Calculated properties

compound & symmetry & method & fraction of hole scattering due to polar phonons in the pure crystal at 900 K [%] & thermoelectric power factor (PF) anisotropy ratio, best/worst axis, with hole doping optimized for the best axis (AMSET, T = 900 K) & (S²σ)_max for hole doping along the highest-PF axis (AMSET, T = 900 K) [μW/(cm K²)] & σ (p = 10¹⁹ cm⁻³, 900 K, AMSET) [S/cm] & μ$_{h}$ (p = 10¹⁹ cm⁻³, 900 K, AMSET) [cm²/Vs] \\
\hline
HfS$_{3}$Sn & Pnma, #62 & AMSET without the carriers' screening of phonons (r²SCAN's bands fitted to HSE06's, with spin-orbit coupling) & 95 & 2.5 & 5.6 & 7 & 4 \\
BaIn4Se7 & Pmn21 & AMSET without the carriers' screening of phonons (r²SCAN's bands fitted to HSE06's, with spin-orbit coupling) & 88 & 7.8 & 3.2 & 1 & 1 \\
Cs2Te & Pnma & AMSET without the carriers' screening of phonons (r²SCAN's bands fitted to HSE06's, with spin-orbit coupling) & 96 & 2.1 & 0.3 & 0.00 & 0.0 \\
TlGaSe3 & P21/c & AMSET without the carriers' screening of phonons (r²SCAN's bands fitted to HSE06's, with spin-orbit coupling) & 99 & 1.9 & 1.5 & 1 & 1 \\
Be$_{2}$HgSe$_{3}$ & Cc, #9 & AMSET without the carriers' screening of phonons (r²SCAN's bands fitted to HSE06's, with spin-orbit coupling) & 97 & 2.1 & 10.7 & 8 & 5 \\
orthorhombic bismuth selenide & Pnma, #62 & AMSET without the carriers' screening of phonons (r²SCAN's bands fitted to HSE06's, with spin-orbit coupling) & 92 & 4.3 & 11.4 & 3 & 2 \\
rock-salt BaTe & Fm-3m & AMSET without the carriers' screening of phonons (r²SCAN's bands fitted to HSE06's, with spin-orbit coupling) & 97 & 1.0 & 7.0 & 8 & 5 \\
yttrium(III) selenide & Fddd, #70 & AMSET without the carriers' screening of phonons (r²SCAN's bands fitted to HSE06's, with spin-orbit coupling) & 99 & 1.5 & 5.2 & 8 & 5 \\
MgSSeZn & P3m1, #156 & AMSET without the carriers' screening of phonons (r²SCAN's bands fitted to HSE06's, with spin-orbit coupling) & 93 & 5.8 & 10.5 & 7 & 4 \\
BrSbSr$_{2}$ & R$\bar{3}$m, #166 & AMSET without the carriers' screening of phonons (r²SCAN's bands fitted to HSE06's, with spin-orbit coupling) & 96 & 113.2 & 3.7 & 2 & 1 \\
IPZn$_{2}$ & I$\bar{4}$2d, #122 & AMSET without the carriers' screening of phonons (r²SCAN's bands fitted to HSE06's, with spin-orbit coupling) & 94 & 1.1 & 9.5 & 6 & 4 \\
layered hexagonal MgMoN$_{2}$ & - & AMSET without the carriers' screening of phonons (r²SCAN's bands fitted to HSE06's, with spin-orbit coupling) & 99 & 2.7 & 19.8 & 71 & 44 \\